Computed values

Task: estimate the binary-encounter-Bethe (BEB) theory on Hartree-Fock orbitals with an ωB97M-V threshold result for gaseous Ru(CO)4(PH3) (name: tetracarbonyl(phosphine)ruthenium) (remark: not checked against measurements; Hartree-Fock's electronic state may differ from DFT's).
Answer: total electron-impact ionization cross section at 50 eV 17.3 Å², total electron-impact ionization cross section at 70 eV 19.0 Å², total electron-impact ionization cross section at 100 eV 19.1 Å², total electron-impact ionization cross section at 200 eV 16.0 Å², total electron-impact ionization cross section at 500 eV 9.84 Å² and total electron-impact ionization cross section at 1000 eV 6.08 Å²

Task: estimate the binary-encounter-Bethe (BEB) theory on Hartree-Fock orbitals with an ωB97M-V threshold result for gaseous BiMe2 (name: dimethylbismuth) (remark: not checked against measurements).
Answer: total electron-impact ionization cross section at 50 eV 11.3 Å², total electron-impact ionization cross section at 70 eV 11.3 Å², total electron-impact ionization cross section at 100 eV 10.5 Å², total electron-impact ionization cross section at 200 eV 7.86 Å², total electron-impact ionization cross section at 500 eV 4.40 Å² and total electron-impact ionization cross section at 1000 eV 2.61 Å²

Q: What does binary-encounter-Bethe (BEB) theory on Hartree-Fock orbitals with an ωB97M-V threshold give for gaseous Ru(dmbd) (name: (2,3-dimethylbutadiene)ruthenium) (remark: not checked against measurements; Hartree-Fock's electronic state may differ from DFT's)?
A: The total electron-impact ionization cross section at 50 eV is 23.3 Å², the total electron-impact ionization cross section at 70 eV is 24.2 Å², the total electron-impact ionization cross section at 100 eV is 23.2 Å², the total electron-impact ionization cross section at 200 eV is 18.2 Å², the total electron-impact ionization cross section at 500 eV is 10.6 Å² and the total electron-impact ionization cross section at 1000 eV is 6.43 Å².

Task: estimate the binary-encounter-Bethe (BEB) theory on Hartree-Fock orbitals with an ωB97M-V threshold result for gaseous BaH2 (name: barium dihydride) (remark: not checked against measurements; too low, as an outer core shell is left out).
Answer: total electron-impact ionization cross section at 50 eV 7.48 Å², total electron-impact ionization cross section at 70 eV 6.74 Å², total electron-impact ionization cross section at 100 eV 5.74 Å², total electron-impact ionization cross section at 200 eV 3.80 Å², total electron-impact ionization cross section at 500 eV 1.95 Å² and total electron-impact ionization cross section at 1000 eV 1.12 Å²

Task: estimate the binary-encounter-Bethe (BEB) theory on Hartree-Fock orbitals with an ωB97M-V threshold result for gaseous Ir(MeCp) (name: (methylcyclopentadienyl)iridium) (remark: not checked against measurements; Hartree-Fock's electronic state may differ from DFT's).
Answer: total electron-impact ionization cross section at 50 eV 19.2 Å², total electron-impact ionization cross section at 70 eV 20.1 Å², total electron-impact ionization cross section at 100 eV 19.5 Å², total electron-impact ionization cross section at 200 eV 15.4 Å², total electron-impact ionization cross section at 500 eV 9.05 Å² and total electron-impact ionization cross section at 1000 eV 5.49 Å²

Q: What does binary-encounter-Bethe (BEB) theory on Hartree-Fock orbitals with an ωB97M-V threshold give for gaseous Ge(OEt) (name: ethoxogermanium) (remark: not checked against measurements)?
A: The total electron-impact ionization cross section at 50 eV is 10.1 Å², the total electron-impact ionization cross section at 70 eV is 10.5 Å², the total electron-impact ionization cross section at 100 eV is 10.1 Å², the total electron-impact ionization cross section at 200 eV is 7.94 Å², the total electron-impact ionization cross section at 500 eV is 4.62 Å² and the total electron-impact ionization cross section at 1000 eV is 2.79 Å².

Q: What does binary-encounter-Bethe (BEB) theory on Hartree-Fock orbitals with an ωB97M-V threshold give for gaseous Au(C2H4) (name: (ethylene)gold) (remark: not checked against measurements; Hartree-Fock's electronic state may differ from DFT's)?
A: The total electron-impact ionization cross section at 50 eV is 10.9 Å², the total electron-impact ionization cross section at 70 eV is 11.4 Å², the total electron-impact ionization cross section at 100 eV is 11.1 Å², the total electron-impact ionization cross section at 200 eV is 8.95 Å², the total electron-impact ionization cross section at 500 eV is 5.35 Å² and the total electron-impact ionization cross section at 1000 eV is 3.27 Å².

Task: estimate the binary-encounter-Bethe (BEB) theory on Hartree-Fock orbitals with an ωB97M-V threshold result for gaseous GeMe3(NEt2) (name: (diethylamino)trimethylgermane) (remark: not checked against measurements).
Answer: total electron-impact ionization cross section at 50 eV 23.8 Å², total electron-impact ionization cross section at 70 eV 25.2 Å², total electron-impact ionization cross section at 100 eV 24.4 Å², total electron-impact ionization cross section at 200 eV 19.2 Å², total electron-impact ionization cross section at 500 eV 11.2 Å² and total electron-impact ionization cross section at 1000 eV 6.73 Å²

Task: estimate the binary-encounter-Bethe (BEB) theory on Hartree-Fock orbitals with an ωB97M-V threshold result for gaseous Ta(NMe2)2 (name: bis(dimethylamido)tantalum) (remark: not checked against measurements; Hartree-Fock's electronic state may differ from DFT's).
Answer: total electron-impact ionization cross section at 50 eV 20.5 Å², total electron-impact ionization cross section at 70 eV 21.3 Å², total electron-impact ionization cross section at 100 eV 20.6 Å², total electron-impact ionization cross section at 200 eV 16.1 Å², total electron-impact ionization cross section at 500 eV 9.42 Å² and total electron-impact ionization cross section at 1000 eV 5.70 Å²

Q: What does binary-encounter-Bethe (BEB) theory on Hartree-Fock orbitals with an ωB97M-V threshold give for gaseous CoCp(CO)(N2) (name: carbonyl(cyclopentadienyl)(dinitrogen)cobalt) (remark: not checked against measurements; its ionization threshold is unsure; Hartree-Fock's electronic state may differ from DFT's; a ground state's spin is unsure)?
A: The total electron-impact ionization cross section at 50 eV is 16.5 Å², the total electron-impact ionization cross section at 70 eV is 18.2 Å², the total electron-impact ionization cross section at 100 eV is 18.5 Å², the total electron-impact ionization cross section at 200 eV is 15.7 Å², the total electron-impact ionization cross section at 500 eV is 9.88 Å² and the total electron-impact ionization cross section at 1000 eV is 6.18 Å².

Q: What does binary-encounter-Bethe (BEB) theory on Hartree-Fock orbitals with an ωB97M-V threshold give for gaseous Ni(CO)3(NH3) (name: amminetricarbonylnickel) (remark: not checked against measurements; its ionization threshold is unsure; Hartree-Fock's electronic state may differ from DFT's)?
A: The total electron-impact ionization cross section at 50 eV is 11.9 Å², the total electron-impact ionization cross section at 70 eV is 13.6 Å², the total electron-impact ionization cross section at 100 eV is 14.3 Å², the total electron-impact ionization cross section at 200 eV is 12.9 Å², the total electron-impact ionization cross section at 500 eV is 8.49 Å² and the total electron-impact ionization cross section at 1000 eV is 5.43 Å².

Task: estimate the binary-encounter-Bethe (BEB) theory on Hartree-Fock orbitals with an ωB97M-V threshold result for gaseous TeMe(vinyl) (name: methyl(vinyl)tellurium) (remark: not checked against measurements).
Answer: total electron-impact ionization cross section at 50 eV 12.8 Å², total electron-impact ionization cross section at 70 eV 13.0 Å², total electron-impact ionization cross section at 100 eV 12.3 Å², total electron-impact ionization cross section at 200 eV 9.27 Å², total electron-impact ionization cross section at 500 eV 5.24 Å² and total electron-impact ionization cross section at 1000 eV 3.13 Å²